Computed values

r2SCAN+rVV10 predicts that a free-standing (001) film of 6 cation layers cut from anatase (I41/amd) TiO2 (2×2 cell, with 1 NH3 taken up on each face per 57 Å² cell) (remark: not checked against measurements) has a surface stress along the cell's 7.55 Å edge (positive if tensile) of -0.14 N/m, a surface stress perpendicular to the cell's 7.55 Å edge (positive if tensile) of 1.18 N/m and a magnitude of the shear surface stress along the cell's 7.55 Å edge of 0.00 N/m.